{"formula": "Se_Si defect at film site 11 of Si/a-Ti₀.₅₀Si₀.₅₀ interface sample 28 (coordination environment: 7 Ti, 2 Si)", "xc": "r2SCAN (VASP, relaxed)", "impurity segregation energy from the bulk [eV]": -0.97, "change in electron barrier height (ΔΦB,n) [eV]": 0.00298, "volume change on adding the dopant [Å^3]": 2.60}
{"formula": "AlBr + H₃Si–SiH₂OH insertion reaction", "xc": "OrbMol (a learned potential, on PBE0 structures)", "net energy change from reactants to products [kJ/mol]": -54.92, "attacker singlet/triplet gap [kJ/mol]": 117.28}
{"formula": "Σ = 13 (320) rhodium grain boundary with N in place of the tightly packed Rh atom", "xc": "r2SCAN (VASP, on a learned potential's structure, coarse mesh)", "segregation energy per point defect [eV]": 0.0335, "γGB [J/m^2]": 1.60}
{"formula": "Σ3(111) molybdenum grain boundary containing an open-site vacancy", "xc": "r2SCAN meta-GGA", "segregation energy per point defect [eV]": -3.01, "grain boundary excess volume [Å]": 0.274}
{"formula": "one Pb atom migrating along the O-Zn-O linkage (zinc in place of Si⁴⁺) around site 8 at the interface of SiO₂ with (001)-oriented silicon (model B, Si-O-Si angles 134° and 144°)", "xc": "PET-MAD (a learned potential)", "formation energy with respect to the atom in crystalline silicon [eV]": -0.992, "migration barrier [eV]": 1.13}
{"formula": "Ru (101̄3) GB structure 2 with O_i at each of sites 1, 2 and 3", "xc": "PET-MAD (a learned potential)", "segregation energy per point defect [eV]": -1.13, "γGB [J/m^2]": -1.51, "grain boundary excess volume [Å]": 1.16}
{"formula": "Σ27(115) grain boundary in Cu with S at both interstitial site 1 and the loose substitutional site (2-fold supercell)", "xc": "r2SCAN meta-GGA", "segregation energy per point defect [eV]": -0.908, "γGB [J/m^2]": -0.0716, "grain boundary excess volume [Å]": 1.36, "specific resistance [fΩ m²]": 1.168}
{"formula": "B-doped a-Ti₀.₅₀Si₀.₅₀/Si contact (sample 23, dopant on Si site 1 in plane 2, with 4 Si neighbors)", "xc": "HSE06 with spin–orbit coupling", "impurity segregation energy from the bulk [eV]": -0.877, "change in electron barrier height (ΔΦB,n) [eV]": 0.228}
{"formula": "sample 13 of the S-doped a-Ti₀.₅₀Si₀.₅₀/Si contact (dopant on Si site 12 of the film, coordination shell of 7 Ti)", "xc": "r2SCAN (VASP, relaxed)", "impurity segregation energy from the bulk [eV]": -2.85, "change in electron barrier height (ΔΦB,n) [eV]": 0.0617, "volume change on adding the dopant [Å^3]": 1.26}
{"formula": "I hopping along Si³⁺-Si³⁺-O in amorphous SiO2 with an oxygen vacancy (entry 3: Si-Si 2.32 Å, Si-O-Si 119°)", "xc": "r2SCAN (CP2K, relaxed)", "formation energy with respect to the atom in crystalline silicon [eV]": -1.86, "migration barrier [eV]": 2.96}
{"formula": "Sn-doped a-Co₀.₅₀Si₀.₅₀/Si contact (sample 2, dopant on Si site 3 in plane 3, with 4 Si neighbors)", "xc": "PET-MAD (a learned potential, unrelaxed)", "impurity segregation energy from the bulk [eV]": -0.135}
{"formula": "P-doped a-Ti₀.₅₀Si₀.₅₀/Si contact (sample 3, dopant on Si site 1 in plane 3, with 4 Si neighbors)", "xc": "r2SCAN (VASP, relaxed)", "impurity segregation energy from the bulk [eV]": -0.206, "change in electron barrier height (ΔΦB,n) [eV]": -0.0867, "volume change on adding the dopant [Å^3]": 4.22}
{"formula": "Σ3(112) Mo grain boundary co-doped with C at interstitial position 1 and S on the small-volume Mo site", "xc": "PET-MAD (a learned potential)", "segregation energy per point defect [eV]": -0.889, "grain boundary excess volume [Å]": 1.58}
{"formula": "oxygen adlayer on Os(0001) with the second metal layer replaced by Rh", "xc": "the mean of r2SCAN and BEEF-vdW", "oxygen adsorption energy (θ = 1/4 ML) [eV]": -2.67, "adsorption energy E_ads of the O added between 1/4 and 1/2 ML [eV]": -2.34, "differential adsorption energy of oxygen on going from 1/2 to 1 monolayer [eV]": -1.63, "ΔΦ at 1/4 ML [eV]": -0.046, "perpendicular O vibrational frequency at 1/4 ML [1/cm]": 503, "energy of interchanging the first and second layers of the O-covered surface [eV per atom]": -0.10}
{"formula": "Σ5(310) GB in Mo with interstitial C at site 2", "xc": "PET-MAD (a learned potential)", "segregation energy per point defect [eV]": -2.15, "γGB [J/m^2]": -0.555, "grain boundary excess volume [Å]": 0.369}
{"formula": "O hop at Si(001)/SiO₂ (interface model A, path O–Si⁴⁺–O around site 12, θ(Si–O–Si) = 136°, 139°)", "xc": "PET-MAD (a learned potential)", "reaction energy of the hop [eV]": 0.580, "migration barrier [eV]": 0.909}